DFT results

Crystal, Space group, Theory, Remark, Lattice thermal conductivity along the a axis at 300 K from the Boltzmann transport equation with r2SCAN [W m⁻¹ K⁻¹], b-axis κ_l at T = 300 K obtained by solving the BTE with the r²SCAN functional [W m⁻¹ K⁻¹], Lattice thermal conductivity along [001] at 300 K obtained by solving the BTE with r2SCAN force constants [W m⁻¹ K⁻¹], Mean κ_lat at 300 K with no phonon–isotope scattering (r2SCAN phonon BTE) [W m⁻¹ K⁻¹], "Lattice thermal conductivity along the most conductive direction at 300 K (BTE, r2SCAN) [W m⁻¹ K⁻¹]"
CrSbS3, "Pnma, orthorhombic", r²SCAN+rVV10, without scattering by spins, 2.03, 7.67, 1.57, 3.80, 7.67